Calculated properties

When Cu replacing Co at the Σ = 9 (221)[1-10] symmetrical tilt grain boundary in C1 (fluorite) CoSi2 (GB solute coverage = 2.36 atoms nm⁻²) is calculated with LAK + Landauer transport (remark: the same calculation in r2SCAN missed its lab check on pure metals' clean boundaries; may not be converged), the ΔRA relative to the clean boundary is 0.060 fΩ m², the specific resistance (resistance × area) is 2.12 fΩ m², the electron reflection coefficient R (mean) is 63.1 % and the area-normalised Landauer conductance, G/A is 0.2977 ×10¹⁵ S/m².
When diffusion of the interstitial O along the Σ9 (221)[1-10] symmetric tilt grain boundary in CsCl-type RuAl is calculated with RPBE (remark: not checked against measurements), the segregation energy relative to the same defect in bulk RuAl (negative = favourable) is -1.28 eV.
We ran rev-vdW-DF2 on an ordered monolayer of the amine C4H11N (R-NH2 → RNH2*, R = butyl) on adsorbate-free ZrN(100) (surface density 4.77 molecules per nm², 1 in each cell) (remark: not checked against measurements) and found that its ΔE_rxn per molecule (vs uncoated surface + gas, negative if favourable) is -1.18 eV, its monolayer formation energy per unit area from the uncoated surface and the gas (negative if favourable) is -5.6 eV/nm² and its φ (uncoated substrate) is 2.73 eV.
We ran DFT (r2SCAN) on the Cl–C complex (Cl_O–C_O) in baddeleyite (ZrO2) (most favourable atomic arrangement for each defect charge) (remark: not checked against measurements) and found that its V_rel (q = -1, EF = VBM) is 25.2 Å³, its Ω_rel for q = -1 with EF at the conduction-band minimum is 25.1 Å³, its strain derivative of the defect formation energy, dE_f/dε, for biaxial tension in the (001) plane, q = -1, EF at the VBM is -157 meV/% and its dE_f/dε (uniaxial stress ∥ [100], tensile ε > 0, q = -1, EF = E_VBM) is -227 meV/%.
When the O–Sc complex (O_i–Sc_Si) in 4H-SiC [P6_3mc, #186] (4H polytype, charge 0, spin 1/2, on the quasi-cubic site of Si, about Cs symmetry, nucleus: C with 1 O at 1.36 Å, 2 Si at 1.83 Å and 1 Sc at 2.42 Å, with the most spin) is calculated with hybrid DFT (HSE06), the smallest-magnitude principal value of the ¹³C hyperfine tensor is 5.51 MHz, the ¹³C hyperfine tensor eigenvalue with the second-largest absolute value is 8.74 MHz, the principal ¹³C hyperfine coupling constant of largest magnitude is 191 MHz and the part of the ¹³C hyperfine constant a_iso due to core-electron spin polarization is -69.8 MHz.
We ran DFT (PBEsol) on the band of the antisymmetric Si-O stretch of O bonded to two Si (one mode per cell) at the reacting site before the step O-SiMe3* + SiH(NMe2)3 → O-SiH(NMe2)2* + SiMe3(NMe2) (earlier: SiMe3(NMe2) binds at O-H and loses NMe2 as HNMe2) on (101) surface of α-cristobalite SiO2 with 4.9 Q³ silanols/nm² (slab model with a cell area of 1.6 nm²) (remark: such values missed their lab check in r2SCAN+rVV10) and found that its harmonic vibrational frequency is 1055 cm⁻¹.
When the gas-phase protolysis NbI5 + CH3CH(CH3)OH → Nb(CH3CH(CH3)O)I4 + HI is calculated with transition-state theory with Eckart tunneling on r2SCAN-D4//ωB97X-D3(BJ) (remark: the same calculation in ωB97M-V missed its lab check on rates), the log10 of the bimolecular rate constant in cm³/(molecule·s) at 100 °C (high-pressure limit) is -14.7, the log10 of the bimolecular rate constant in cm³/(molecule·s) at 200 °C (high-pressure limit) is -15.0, the log10 of the bimolecular rate constant in cm³/(molecule·s) at 300 °C (high-pressure limit) is -15.1 and the log10 of the bimolecular rate constant in cm³/(molecule·s) at 400 °C (high-pressure limit) is -15.2.
When SiF3–NHBH2 + H2O (aqueous Si–N cleavage, SiBN cluster model) (neat H₂O, associative path, 3 added explicit H₂O) is calculated with ωB97M-V/SMD//B3LYP-D4 (remark: this method missed its lab check; ωB97M-V's Si-N barriers are far below those from measured etch rates), the gas-phase electronic energy component of the Gibbs free energy of activation at 25 °C is 70.6 kJ/mol, the ΔΔG‡_solv (continuum model, 25 °C) is -60.3 kJ/mol, the ΔZPE‡ at 25 °C is -2.4 kJ/mol, the thermal enthalpy contribution to the Gibbs free energy of activation at 25 °C is -0.9 kJ/mol and the ΔG‡ − ΔH‡ at 25 °C (entropic term, −TΔS‡) is 44.9 kJ/mol.
We ran G0W0@ωB97X-D3(BJ)//ωB97X-D3(BJ) on gaseous 1,2,4,5-C6H2F4 (name: 1,2,4,5-tetrafluorobenzene) and found that its ionization energy of occupied level 7, counted from the highest, degenerate levels grouped is 15.9 eV, its ionization energy of occupied level 8, counted from the highest, degenerate levels grouped is 16.3 eV, its ionization energy of occupied level 9, counted from the highest, degenerate levels grouped is 16.6 eV, its ionization energy of occupied level 10, counted from the highest, degenerate levels grouped is 16.8 eV, its ionization energy of occupied level 11, counted from the highest, degenerate levels grouped is 17.3 eV and its ionization energy of occupied level 12, counted from the highest, degenerate levels grouped is 17.5 eV.
When an interstitial S atom (S_i) in TaC (tantalum carbide) [Fm-3m, #225] (most stable, S replaces an C atom and kicks it out, 1 C and 6 Ta around S, host C displaced off lattice sites, μ_S from H2S decomposing to give off H2) is calculated with RPBE on rescaled r2SCAN geometries (remark: not checked against measurements; the small cell strains the interstitial, raising its energy), the solution energy without ZPE correction is 7.33 eV and the solution energy E_sol with r²SCAN ZPE is 7.27 eV.
We ran rev-vdW-DF2 on r2SCAN+rVV10 geometries on the reaction B-N + H2S → B-SH + H-N of one molecule with one B-N bond in a-BN with sp² hybridization (single reaction site chosen for low ETS and low E_product, 1.48 Å bond, first shell of attacked B: 3 N, of leaving N: 3 B, θ at N = 102° and 143° relative to the bond) (remark: barely checked against measurements; the glass is a bond-switching model; probably about 0.2 eV too low, to judge by coupled cluster on molecules; the highest of 2 saddles) and found that its barrier height ΔE‡ relative to the infinitely separated molecule and glass is -0.10 eV and its E_act with respect to the molecule's most favorable state next to the bond is 0.43 eV.
When a Si vacancy near the relaxed Si0.75Ge0.25(001)/SiO2 interface (1.2 Å into the Si0.75Ge0.25 from interface 1, at a site bonded to 1 Ge + 1 O + 2 Si) is calculated with hybrid DFT (HSE06) (remark: one site in one model; includes a wider rearrangement of the stack; the carrier is trapped on other atoms nearby; its rebonding leaves an atom further out short of a bond; this method missed its lab check), the defect level above the Si0.75Ge0.25 VBM for a change of charge from +1 to 0 with atoms frozen in the initial-state geometry is 0.43 eV, the reorganization energy in the final charge state, q = +1 → 0 is 0.42 eV and the mass-weighted atomic displacement on charge capture or emission, ΔQ (+1/0) is 4.3 amu^½ Å.